First-principles data

r²SCAN predicts that Sn₂Cs₂O₅ [C2/m, monoclinic] has a mean distance from the Cs site to its 4 nearest neighbours of 3.128 Å.